DFT results

CaPtAs (P-6m2, #187); RPA@r²SCAN; ΔEf: -1.0 eV atom⁻¹
Sc2AgC (R-3m, #166); WC (remark: doubtful: it includes the strain energy of another functional's geometry); ΔEf: -0.4 eV atom⁻¹
Ti2In (Cmcm, #63); DFT (LDA) (remark: doubtful: it includes the strain energy of another functional's geometry); ΔEf: -0.2 eV atom⁻¹
Ti4C3N (Pm-3m, #221); DFT-PBEsol; ΔEf: -1.2 eV atom⁻¹
In3BAsSb3 (R3m); hybrid DFT (HSE06); ΔEf: 0.1 eV atom⁻¹
InGaB2As3Sb (Cm); MACE-MPA-0 (machine-learned potential); ΔEf: 0.1 eV atom⁻¹
Li2CdSnSe4 (I-42m, #121); DFT (r2SCAN); ΔEf: -0.9 eV atom⁻¹
Sr4AsSe2I (P2/m, #10); DFT (r2SCAN); ΔEf: -2.0 eV atom⁻¹
CaPbSe2 (R-3m); DFT-PBEsol; ΔEf: -1.3 eV atom⁻¹
BaNa2Y (P4/mmm, #123); DFT (r2SCAN); ΔEf: 0.3 eV atom⁻¹
Ti3Se (R-3c, #167); DFT-PBEsol; ΔEf: -0.3 eV atom⁻¹
InSbSe2 (R-3m); DFT (LDA) (remark: doubtful: it includes the strain energy of another functional's geometry); ΔEf: -0.3 eV atom⁻¹
ZrNb2Si2C5 (R3m, #160); DFT-PBEsol; ΔEf: 0.1 eV atom⁻¹
6H hexagonal perovskite Ba3SrTa2O9; r²SCAN+rVV10; ΔEf: -3.3 eV atom⁻¹
Y3Zn2Ga (P4/mmm, #123); DFT (LDA); ΔEf: -0.5 eV atom⁻¹
NbAl2 (P2/m, #10); RPA@r²SCAN; ΔEf: -0.3 eV atom⁻¹
TiNi2Cu (I-4m2, #119); DFT-PBEsol; ΔEf: -0.4 eV atom⁻¹
La3ZnN (P4/mmm, #123); DFT (LDA); ΔEf: -0.8 eV atom⁻¹
SnPb5Si4Ge2 (Cm, #8); DFT (r2SCAN); ΔEf: 0.3 eV atom⁻¹
K2BaPtO4 (I-4m2); AM05; ΔEf: -1.5 eV atom⁻¹
CrPt5 (P-62m, #189); TM (remark: not the ground state); ΔEf: -0.1 eV atom⁻¹
Rb2Li2PbO4 (C2/m); DFT (r2SCAN); ΔEf: -1.6 eV atom⁻¹
CaAuGaAl2 (I4mm, #107); vdW-DF; ΔEf: -0.6 eV atom⁻¹
TaGaOCl4 (C2, #5); DFT (LDA) (remark: doubtful: it includes the strain energy of another functional's geometry); ΔEf: -1.7 eV atom⁻¹
Ti3NiPd2Ge3 (Amm2, #38); DFT (LDA); ΔEf: -0.7 eV atom⁻¹
RuPtGaAl (F-43m); DFT-PBEsol; ΔEf: -0.7 eV atom⁻¹
ZnHg2S3 (Cc); DFT (r2SCAN); ΔEf: -0.5 eV atom⁻¹
SrSn4SeS4 (Imm2, #44); DFT (r2SCAN); ΔEf: -0.8 eV atom⁻¹
WPt2Ni (Pmmm, #47); DFT-PBEsol; ΔEf: -0.3 eV atom⁻¹
MgZn5S4Se2 (P3m1, #156); r²SCAN+D3(BJ)-ATM (remark: doubtful: it includes the strain energy of another functional's geometry); ΔEf: -1.0 eV atom⁻¹
ordered Hf0.25Ti0.25Zr0.5S0.5Se1.5 (P1, #1); r²SCAN+D3(BJ); ΔEf: -1.6 eV atom⁻¹
CuAl4Si (I41/amd, #141); DFT-PBEsol; ΔEf: 0.0 eV atom⁻¹